Computed values

Task: estimate the DFT (PBEsol) result for NaLiCuPS4 (space group I-4) (+1.6% biaxial strain in the (001) plane).
Answer: energy difference ΔE with respect to the unstrained lattice 1.169 meV atom⁻¹ and ⟨σ∥⟩ (tension positive) 0.608 GPa

Task: estimate the PBEsol+U result for anti-ReO3 Cu3N.
Answer: minimum optical phonon frequency ω_min at the Γ point (imaginary modes negative) 89.43 cm-1